Simulation summary

Cu₅Ni₄ (100) surface in No. 139, 11.2 Å thick film; HSE06 (remark: doubtful); work function: 4.25 eV
MgO₆Zn₅ in No. 12, neutral Mg antisite on the Zn site (site 3 of 3), 36 atoms per supercell; HSE06; theoretical widest gap near the Fermi level: 3.256 eV; theoretical gap between filled and empty levels: 3.256 eV
Al₃Ti₂ in No. 83; GGA-PBEsol; elastic constant C33: 184.0 GPa; elastic constant C44: 115.9 GPa; Poisson's ratio (Hill average): 0.212; longitudinal speed of sound in a polycrystal: 7.793 km/s; transverse speed of sound in a polycrystal: 4.712 km/s; elastic Debye temperature: 619.4 K
In₂Ni (010) surface in No. 70, 9.4 Å thick film; MACE-MPA-0 (machine-learned potential); surface energy: 0.68 J/m²